LiBa2Ag3Sb4 in P-4m2; r2SCAN+rVV10; formation energy: -0.67 eV/atom
La2O4 in No. 38; DFT-r2SCAN; energy separation ΔE to the next valence band: 0.63 eV